| formula | case | theory | remark | result |
|---|---|---|---|---|
| amorphous multicomponent oxide with In, Ga and Zn cations in a mole ratio of 2:3:1 | Zn atom (bonded to 5 O; to 4 O without the defect; 3.53 Å from the defect) at interstitial H (charge +1; as a hydroxyl; nearest metals Ga at 2.4 Å, Ga at 2.5 Å, Ga at 2.6 Å, In at 2.8 Å and Zn at 2.8 Å) | HSE06 on r2SCAN geometries | such values missed their lab check; a learned potential made the glass | zinc-67 quadrupolar coupling C_Q 10.8 MHz |
| gas-phase protolysis NiCp2 + CH3CH2OH → Ni(CH3CH2O)Cp + CpH | - | ωB97M-V//ωB97X-D3(BJ) | this method missed its lab check on transition metals' reaction enthalpies | H(products) − H(reactants) at 298 K 92.8 kJ mol⁻¹; reaction Gibbs energy Δ_rG at 100 °C and 1 bar 80.2 kJ mol⁻¹; reaction Gibbs energy Δ_rG at 200 °C and 1 bar 77.5 kJ mol⁻¹; reaction Gibbs energy Δ_rG at 300 °C and 1 bar 75.0 kJ mol⁻¹; reaction Gibbs energy Δ_rG at 400 °C and 1 bar 72.6 kJ mol⁻¹ |